## W substituting for Mo in an amorphous Al₂O₃ capacitor with Mo(110) electrodes and 6.2 additional O atoms per nm², electrode termination layer at interface 1, bonded to 6 Mo and 3 O atoms, sheet density 8.9×10¹³/cm²
r²SCAN results
remark: one site in one model
length of the W atom's shortest bond, to O: 2.150 Å
Bader charge of the W atom: 0.64 e